Simulation summary

1. Zn2GaMg (P-1, #2): DFT-r2SCAN calculated density 5.639 g cm⁻³, average distance from each atom to its closest neighbor 2.754 Å, average distance between Ga and its 12 nearest neighbours 2.863 Å
2. Ba3SiO (I4/mcm, #140): DFT-HSE06 calculated density 4.945 g cm⁻³, average distance from each atom to its closest neighbor 2.849 Å, unit-cell parameter a 7.550 Å, c 10.75 Å, average distance between Si and its 8 nearest neighbours 3.599 Å